Simulation summary

gas-phase dissociation AlH2(nBu) → AlH(nBu) + H | B2GP-PLYP-D3(BJ)//ωB97X-D3(BJ) (remark: not checked against measurements) | dissociation energy at 0 K: 3.53 eV
the gas-phase dissociation MoHF5 → MoHF4 + F | r2SCAN-D4//ωB97X-D3(BJ) (remark: not checked against measurements) | dissociation energy at 0 K: 3.81 eV
gas-phase dissociation InMe(NMe3) → In(NMe3) + CH3 | PBE0-D3(BJ)//ωB97X-D3(BJ) (remark: not checked against measurements) | dissociation energy at 0 K: 2.20 eV
gas-phase dissociation ZrF4(py) → ZrF4 + pyridine, py: pyridine | ωB97M-V//ωB97X-D3(BJ) (remark: not checked against measurements) | dissociation energy at 0 K: 1.06 eV
the gas-phase dissociation C2H5Br → CH3CHBr + H, parent molecule: bromoethane | CCSD(T)//ωB97X-D3(BJ) (remark: not checked against measurements) | dissociation energy at 0 K: 4.18 eV
Sn(OH)3 + H channel of gas-phase SnH(OH)3 dissociation | CCSD(T)//ωB97X-D3(BJ) (remark: not checked against measurements) | dissociation energy at 0 K: 3.10 eV
gas-phase dissociation Te(tBu)F → Te(tBu) + F | CCSD(T)//ωB97X-D3(BJ) (remark: not checked against measurements) | dissociation energy at 0 K: 3.65 eV
gas-phase dissociation SeH(tBu) → SeH + tBu | r2SCAN-D4//ωB97X-D3(BJ) (remark: not checked against measurements) | dissociation energy at 0 K: 2.29 eV
reaction HfCl<sub>2</sub>(NH<sub>3</sub>)(g) → HfCl<sub>2</sub>(g) + NH<sub>3</sub>(g) | CCSD(T)//ωB97X-D3(BJ) (remark: not checked against measurements; spin-contaminated) | dissociation energy at 0 K: 0.76 eV
gas-phase dissociation SiEtCl → SiCl + C2H5 | B2GP-PLYP-D3(BJ)//ωB97X-D3(BJ) (remark: not checked against measurements) | dissociation energy at 0 K: 2.88 eV
Cl atom loss from gaseous ReO<sub>2</sub>Cl to form ReO<sub>2</sub> | PBE0-D3(BJ)//ωB97X-D3(BJ) (remark: not checked against measurements) | dissociation energy at 0 K: 4.67 eV
gas-phase dissociation ZnF(acac) → ZnF + acac, acac: acetylacetonato | B2GP-PLYP-D3(BJ)//ωB97X-D3(BJ) (remark: not checked against measurements) | dissociation energy at 0 K: 4.19 eV
dissociation of gaseous Ru(OH) into Ru and OH | B2GP-PLYP-D3(BJ)//ωB97X-D3(BJ) (remark: not checked against measurements; an atom's spin-orbit lowering may be too small) | dissociation energy at 0 K: 3.26 eV
the gas-phase dissociation CF3NO → CF3 + NO, parent molecule: trifluoronitrosomethane | PBE0-D3(BJ)//ωB97X-D3(BJ) (remark: not checked against measurements) | dissociation energy at 0 K: 1.57 eV
F atom loss from gaseous WF<sub>2</sub>Cl<sub>2</sub> to form WFCl<sub>2</sub> | CCSD(T)//ωB97X-D3(BJ) (remark: not checked against measurements) | dissociation energy at 0 K: 4.94 eV
gas-phase dissociation BMe2(StBu) → BMe2 + StBu | B2GP-PLYP-D3(BJ)//ωB97X-D3(BJ) (remark: not checked against measurements) | dissociation energy at 0 K: 4.45 eV
the gas-phase dissociation ZnCl → Zn + Cl | r2SCAN-D4//ωB97X-D3(BJ) (remark: not checked against measurements) | dissociation energy at 0 K: 2.35 eV
Cl atom loss from gaseous PbCl<sub>4</sub> to form PbCl<sub>3</sub> | PBE0-D3(BJ)//ωB97X-D3(BJ) (remark: not checked against measurements) | dissociation energy at 0 K: 2.48 eV
the gas-phase dissociation WEtCl5 → WCl5 + C2H5 | B2GP-PLYP-D3(BJ)//ωB97X-D3(BJ) (remark: not checked against measurements) | dissociation energy at 0 K: 1.09 eV
gas-phase dissociation Si(nPr)Cl2 → SiCl2 + nPr | r2SCAN-D4//ωB97X-D3(BJ) (remark: not checked against measurements) | dissociation energy at 0 K: 1.99 eV
gas-phase dissociation ZnEt(NCO) → ZnEt + NCO | B2GP-PLYP-D3(BJ)//ωB97X-D3(BJ) (remark: not checked against measurements) | dissociation energy at 0 K: 4.66 eV
gas-phase dissociation FeCpEt(CO) → FeCp(CO) + C2H5 | B2GP-PLYP-D3(BJ)//ωB97X-D3(BJ) (remark: not checked against measurements; the double hybrid and the other functionals disagree; a ground state's spin is unsure; spin-contaminated) | dissociation energy at 0 K: 2.59 eV
I atom loss from gaseous CoI<sub>3</sub> to form CoI<sub>2</sub> | ωB97M-V//ωB97X-D3(BJ) (remark: not checked against measurements; unsure, as CCSD(T) disagrees) | dissociation energy at 0 K: 0.50 eV
H atom loss from gaseous H<sub>2</sub>NCH<sub>2</sub>CH<sub>2</sub>NH<sub>2</sub> to form NH<sub>2</sub>CHCH<sub>2</sub>NH<sub>2</sub>, parent molecule: ethylenediamine | ωB97M-V//ωB97X-D3(BJ) (remark: not checked against measurements) | dissociation energy at 0 K: 3.81 eV